Simulation summary

| Crystal | Symmetry | Case | Method | Result |
|---|---|---|---|---|
| Ba3LaCuAs4 | Cm | - | r²SCAN | heat of formation -1.06 eV atom⁻¹ |
| Mn4Ir2Zn2C | P4/mmm | (112) surface | r²SCAN | WF 4.73 eV |
| Mn₆SiB₂ | P6̄, #174 | - | r²SCAN | maximum on-site magnetic moment 3.00 μB; volume magnetization μ0M 0.75 T; magnitude of the spin polarization at the Fermi level 72 %; energy gain of the FM state over the most stable alternative spin configuration 18 meV per magnetic atom |
| Fe₂CO₂F₆ | Ima2, #46 | - | r²SCAN+rVV10 | ρ 3.20 g/cc; cohesive energy 4.85 eV atom⁻¹ |
| TiMo₂Fe₂Ru₄Zn₂Sb | I4/mmm, #139 | - | r²SCAN | maximum on-site magnetic moment 2.00 μB; volume magnetization μ0M 0.00 T; magnitude of the spin polarization at the Fermi level 0.00 %; energy gain of the FM state over the most stable alternative spin configuration -13 meV per magnetic atom |
| MnP-type PtGe | - | (001) surface | GGA-PBEsol | surface formation energy 1.25 J m⁻² |
| Sr₃LaScN₄ | P2₁/c, #14 | - | r²SCAN | calculated Eg 1.44 eV |
| TaMoMn₄ | P6₃mc, #186 | no spin | r²SCAN | heat of formation 0.16 eV atom⁻¹ |